amorphous In-Ga-Zn-O (In:Ga:Zn = 1:4:1), O atom (bonded to 2 Ga and 2 Zn at 1.91 to 2.07 Å), quenched structure 5, no defects / HSE06 on r2SCAN geometries (remark: such values missed their lab check; a learned potential made the glass) / NQCC C_Q for ¹⁷O: 4.32 MHz
amorphous In-Ga-Zn-O (In:Ga:Zn = 2:3:1), O atom (bonded to 1 In, 2 Ga and 1 Zn at 1.89 to 2.27 Å), quenched structure 8, no defects / DFT-r2SCAN (remark: such values missed their lab check; a learned potential made the glass) / NQCC C_Q for ¹⁷O: 3.65 MHz / quadrupolar asymmetry: 0.73
amorphous In-Ga-Zn oxide (In:Ga:Zn = 1:3:6), O atom (bonded to 1 In and 3 Zn; 3.12 Å from the defect) at an O vacancy with one H 4.2 Å away (charge -1; as H on metal; the missing O was bonded to 1 Ga and 3 Zn; the metals nearest to the vacant site are Zn at 1.4 Å, Zn at 1.4 Å, Zn at 1.6 Å, Zn at 3.4 Å and Zn at 3.4 Å) / LAK on r2SCAN geometries (remark: such values missed their lab check; a learned potential made the glass; metals trap two of the electrons, and in HSE06 such forms are almost never as stable as charge +1) / NQCC C_Q for ¹⁷O: 2.11 MHz
amorphous Ga-Zn mixed oxide with a molar Ga-to-Zn ratio of 2:1, O atom (bonded to 2 Ga and 1 Zn; 2.99 Å from the defect) at an O vacancy (charge 0; the missing O was bonded to 2 Ga and 2 Zn; nearest metals Ga at 1.6 Å, Ga at 1.8 Å, Zn at 2.5 Å, Zn at 2.6 Å and Zn at 2.8 Å) / HSE06 on r2SCAN geometries (remark: such values missed their lab check; a learned potential made the glass) / NQCC C_Q for ¹⁷O: 5.95 MHz
amorphous In-Ga oxide (In:Ga = 2:1), O atom (bonded to 1 In and 2 Ga; 3.55 Å from the defect) at an O vacancy (charge +2; the missing O was bonded to 2 In and 1 Ga; nearest metals Ga at 2.0 Å, In at 2.3 Å, In at 2.5 Å, Ga at 2.7 Å and In at 3.0 Å) / DFT-r2SCAN (remark: such values missed their lab check; a learned potential made the glass) / NQCC C_Q for ¹⁷O: 4.34 MHz / quadrupolar asymmetry: 0.56
amorphous In-Ga-Zn-O (In:Ga:Zn = 1:1:4), O atom (bonded to 1 Ga and 3 Zn; 3.59 Å from the defect) at an O vacancy (charge 0; the missing O was bonded to 3 Zn; nearest metals Zn at 1.6 Å, Zn at 1.7 Å, Zn at 2.1 Å, Zn at 3.0 Å and Zn at 3.0 Å) / HSE06 on r2SCAN geometries (remark: such values missed their lab check; a learned potential made the glass) / NQCC C_Q for ¹⁷O: 4.23 MHz
amorphous In-Ga-Zn-O (In:Ga:Zn = 2:1:1), O atom (bonded to 1 In and 2 Ga; 2.60 Å from the defect) at interstitial H (charge -1; as H on metal; nearest metals Ga at 1.6 Å, In at 2.6 Å, Ga at 2.7 Å, Zn at 2.7 Å and Ga at 2.8 Å) / DFT-r2SCAN (remark: such values missed their lab check; a learned potential made the glass; usually not the lowest form at this charge; the sign means little, as η is near 1) / NQCC C_Q for ¹⁷O: -3.62 MHz / quadrupolar asymmetry: 0.91
amorphous In-Ga-Zn-O (In:Ga:Zn = 3:1:1), O atom (bonded to 2 In, 1 Ga and 1 Zn; 3.23 Å from the defect) at an O vacancy with one H 2.9 Å away (charge -1; as H on metal; the missing O was bonded to 2 In, 1 Ga and 1 Zn; the metals nearest to the vacant site are Ga at 1.4 Å, In at 2.0 Å, In at 2.2 Å, Zn at 2.4 Å and Ga at 3.2 Å) / LAK on r2SCAN geometries (remark: such values missed their lab check; a learned potential made the glass; the structure isn't a minimum in HSE06; it may ionize in a larger cell; metals trap two of the electrons, and in HSE06 such forms are almost never as stable as charge +1) / NQCC C_Q for ¹⁷O: 3.05 MHz